Simulation summary

When YAlO3 (No. 167) is calculated with PET-OMat, on slabs that it relaxed and DFT didn't, the weighted surface energy of the Wulff shape (slabs relaxed by MLIP only) is 1.23 J/m², the Wulff area fraction of the predominant crystal form, from slabs optimized solely with a machine-learned interatomic potential is 47 %, the Wulff shape flatness (slabs relaxed with an MLIP only) is 1.02, the equilibrium morphology elongation from slabs optimized solely with a machine-learned force field is 1 and the equilibrium morphology sphericity from slabs optimized solely with a machine learning force field is 0.94. When LiIr2Zn (No. 164) (face: (0 0 1)) is calculated with PET-OMat, on slabs that it relaxed and DFT didn't, the weighted surface energy of the Wulff shape (slabs relaxed by MLIP only) is 1.27 J/m², the Wulff area fraction of the predominant crystal form, from slabs optimized solely with a machine-learned interatomic potential is 35 %, the Wulff shape flatness (slabs relaxed with an MLIP only) is 1.06, the equilibrium morphology elongation from slabs optimized solely with a machine-learned force field is 1, the equilibrium morphology sphericity from slabs optimized solely with a machine learning force field is 0.93 and the relative area of {001} on the equilibrium crystal shape (ECS), from slabs optimised with an ML interatomic potential alone is 23 %. We ran PET-OMat, on slabs that it relaxed and DFT didn't on Zr2N2Se (P-3m1) and found that its weighted surface energy of the Wulff shape (slabs relaxed by MLIP only) is 0.84 J/m², its Wulff area fraction of the predominant crystal form, from slabs optimized solely with a machine-learned interatomic potential is 49 %, its Wulff shape flatness (slabs relaxed with an MLIP only) is 1, its equilibrium morphology elongation from slabs optimized solely with a machine-learned force field is 1.05 and its equilibrium morphology sphericity from slabs optimized solely with a machine learning force field is 0.87. We ran PET-OMat, on slabs that it relaxed and DFT didn't on chalcopyrite CuAlS2 and found that its weighted surface energy of the Wulff shape (slabs relaxed by MLIP only) is 0.49 J/m², its Wulff area fraction of the predominant crystal form, from slabs optimized solely with a machine-learned interatomic potential is 57 %, its Wulff shape flatness (slabs relaxed with an MLIP only) is 1, its equilibrium morphology elongation from slabs optimized solely with a machine-learned force field is 1.32 and its equilibrium morphology sphericity from slabs optimized solely with a machine learning force field is 0.91. When t-LaVO4 is calculated with PET-OMat, on slabs that it relaxed and DFT didn't, the weighted surface energy of the Wulff shape (slabs relaxed by MLIP only) is 0.52 J/m², the Wulff area fraction of the predominant crystal form, from slabs optimized solely with a machine-learned interatomic potential is 68 %, the Wulff shape flatness (slabs relaxed with an MLIP only) is 1, the equilibrium morphology elongation from slabs optimized solely with a machine-learned force field is 1.85 and the equilibrium morphology sphericity from slabs optimized solely with a machine learning force field is 0.83. We ran PET-OMat, on slabs that it relaxed and DFT didn't on CsGdO2 (No. 194) and found that its weighted surface energy of the Wulff shape (slabs relaxed by MLIP only) is 0.31 J/m², its Wulff area fraction of the predominant crystal form, from slabs optimized solely with a machine-learned interatomic potential is 47 %, its Wulff shape flatness (slabs relaxed with an MLIP only) is 2.09, its equilibrium morphology elongation from slabs optimized solely with a machine-learned force field is 1 and its equilibrium morphology sphericity from slabs optimized solely with a machine learning force field is 0.84. We ran PET-OMat, on slabs that it relaxed and DFT didn't on YNb2N4 (No. 12) and found that its weighted surface energy of the Wulff shape (slabs relaxed by MLIP only) is 0.84 J/m², its Wulff area fraction of the predominant crystal form, from slabs optimized solely with a machine-learned interatomic potential is 53 %, its Wulff shape flatness (slabs relaxed with an MLIP only) is 1.2, its equilibrium morphology elongation from slabs optimized solely with a machine-learned force field is 1 and its equilibrium morphology sphericity from slabs optimized solely with a machine learning force field is 0.84. We ran PET-OMat, on slabs that it relaxed and DFT didn't on NaSb(BO3)2 (No. 148) (face: (0 0 1)) and found that its weighted surface energy of the Wulff shape (slabs relaxed by MLIP only) is 0.58 J/m², its Wulff area fraction of the predominant crystal form, from slabs optimized solely with a machine-learned interatomic potential is 63 %, its Wulff shape flatness (slabs relaxed with an MLIP only) is 1.6, its equilibrium morphology elongation from slabs optimized solely with a machine-learned force field is 1, its equilibrium morphology sphericity from slabs optimized solely with a machine learning force field is 0.83 and its relative area of {001} on the equilibrium crystal shape (ECS), from slabs optimised with an ML interatomic potential alone is 34 %. We ran PET-OMat, on slabs that it relaxed and DFT didn't on spinel HgAl2S4 and found that its weighted surface energy of the Wulff shape (slabs relaxed by MLIP only) is 0.38 J/m², its Wulff area fraction of the predominant crystal form, from slabs optimized solely with a machine-learned interatomic potential is 94 %, its Wulff shape flatness (slabs relaxed with an MLIP only) is 1, its equilibrium morphology elongation from slabs optimized solely with a machine-learned force field is 1 and its equilibrium morphology sphericity from slabs optimized solely with a machine learning force field is 0.96. We ran PET-OMat, on slabs that it relaxed and DFT didn't on BaCeN2 (R-3m) and found that its weighted surface energy of the Wulff shape (slabs relaxed by MLIP only) is 0.33 J/m², its Wulff area fraction of the predominant crystal form, from slabs optimized solely with a machine-learned interatomic potential is 91 %, its Wulff shape flatness (slabs relaxed with an MLIP only) is 1, its equilibrium morphology elongation from slabs optimized solely with a machine-learned force field is 1.05 and its equilibrium morphology sphericity from slabs optimized solely with a machine learning force field is 0.82. When SbO(PO4) (No. 15) is calculated with PET-OMat, on slabs that it relaxed and DFT didn't, the weighted surface energy of the Wulff shape (slabs relaxed by MLIP only) is 0.82 J/m², the Wulff area fraction of the predominant crystal form, from slabs optimized solely with a machine-learned interatomic potential is 56 %, the Wulff shape flatness (slabs relaxed with an MLIP only) is 1.11, the equilibrium morphology elongation from slabs optimized solely with a machine-learned force field is 1.08 and the equilibrium morphology sphericity from slabs optimized solely with a machine learning force field is 0.87. We ran PET-OMat, on slabs that it relaxed and DFT didn't on BaZrN2 (P4/nmm) and found that its weighted surface energy of the Wulff shape (slabs relaxed by MLIP only) is 0.74 J/m², its Wulff area fraction of the predominant crystal form, from slabs optimized solely with a machine-learned interatomic potential is 44 %, its Wulff shape flatness (slabs relaxed with an MLIP only) is 1.75, its equilibrium morphology elongation from slabs optimized solely with a machine-learned force field is 1 and its equilibrium morphology sphericity from slabs optimized solely with a machine learning force field is 0.85.